First-principles data

When Mn5Ga6 [Immm] is calculated with r2SCAN, the magnetization M is 1.46 μ_B/atom.
We ran OFR2 on CoFe2Ni5 [No. 65] and found that its magnetization M is 1.31 μ_B/atom.
When Mn2C [Pnnm] (spins up-up-down-down) is calculated with HSE06, the magnetization M is 0.00 μ_B/atom.
We ran PBEsol on Ca2CrO4 [I4/mmm] (spins alternating (110) planes) and found that its magnetization M is 0.00 μ_B/atom.
When Pd2CoNi4 [No. 44] (in the Fe2CoNi4 lattice) is calculated with HSE12s, the magnetization M is 0.90 μ_B/atom.
When TiMnIr6 [No. 187] is calculated with OFR2, the magnetization M is 0.19 μ_B/atom.
When MoRu6Co3 [P3m1] (+3% biaxial strain in the (10-10) plane, other dimensions held) is calculated with r2SCAN, the magnetization M is 0.59 μ_B/atom.
When H4MnP3NS6 [No. 146] is calculated with r2SCAN, the magnetization M is 0.33 μ_B/atom.
When Cu4ZnCdO8 [No. 216] is calculated with HSE06, the magnetization M is 0.57 μ_B/atom.
When Sn2MnTe4 [No. 12] (collinear up-up-down state) is calculated with r2SCAN, the magnetization M is 0.19 μ_B/atom.
When LaCoGe [No. 129] (-2.25% biaxial strain parallel to (001), zero out-of-plane strain) is calculated with PBEsol, the magnetization M is 0.09 μ_B/atom.
We ran PBEsol+SOC on U2NBiS2 [No. 115] (remark: doubtful) and found that its magnetization M is 0.56 μ_B/atom.